Pd7Sc2Nb12Mo8Se8S32(0001) slab (R3m, no. 160)
functional: the study of adsorption in BEEF-vdW (on RPBE's structures)
spread of the adsorption energy of O over BEEF-vdW's ensemble: 0.04 eV

CoNi7(111) slab (Fm-3m, no. 225)
functional: the study of adsorption in BEEF-vdW (on RPBE's structures)
spread of the adsorption energy of O over BEEF-vdW's ensemble: 0.21 eV